According to DFT-HSE06, Si on Hf's site near the interface of HfO2 on Si(001) (HfO<sub>2</sub> on the top face of Si(001), site bonded to 8 O in the amorphous HfO<sub>2</sub>, 3.5 Å from interface 1) (remark: one site in one model; shallow levels aren't counted) has a single stable charge state over the full range of E<sub>F</sub> in the Si gap of 0.00 e.